Computed values

r2SCAN predicts that V_O-Li_Be in wurtzite beryllium monoxide [P6_3mc] (charge -1) (remark: leaves out electrons in basins with no nucleus) has an average net Bader charge of 3 beryllium atoms at a distance of 2.0 Å from the defect centre of 1.39 e, a net atomic charge from Bader analysis for one O atom 2.2 Å from the center of the defect of -1.70 e, an average net Bader charge of 2 oxygen atoms at a distance of 2.3 Å from the defect centre of -1.69 e, a net atomic charge from Bader analysis for one O atom 2.5 Å from the center of the defect of -1.74 e, a net atomic charge from Bader analysis for one Be atom 2.6 Å from the center of the defect of 1.72 e and an average net Bader charge of 4 oxygen atoms at a distance of 2.8 Å from the defect centre of -1.74 e.
r2SCAN gives interstitial Be diffusion in Ta4N3 [I4/mmm] (vacancy-ordered rock-salt structure) a Bader charge of Be in the lowest-energy configuration of 0.55 e, a magnetic moment of the beryllium atom in the minimum-energy configuration of 0 μ_B, a relaxation volume in the lowest-energy state of 6.3 Å^3 and a closest Be-Ta contact in the lowest-energy structure of 2.19 Å.
r2SCAN predicts that Be_i in a-SiN:H ([H] = 20 at.%) (charge 0, mean over cells' lowest sites) (remark: the glass is a bond-switching model; the guest binds to a flaw of the glass in some cells) has a Bader charge of Be of 1.72 e and a total magnetic moment of 0.0 μ_B.
r2SCAN gives interstitial Be diffusion in NiSi2 (nickel disilicide) [Fm-3m] a Bader charge of Be in the lowest-energy configuration of 1.59 e, a magnetic moment of the beryllium atom in the minimum-energy configuration of 0 μ_B, a relaxation volume in the lowest-energy state of 10.1 Å^3, a closest Be-Si contact in the lowest-energy structure of 2.11 Å and a closest Be-Ni contact in the lowest-energy structure of 2.35 Å.
r2SCAN gives H_i-Be_B in c-boron nitride (charge 0, atom: Be with 1 H at 1.40 Å and 3 N at 1.56 to 1.63 Å, part of the defect) a Be Bader charge q (ground state) of 1.66 e.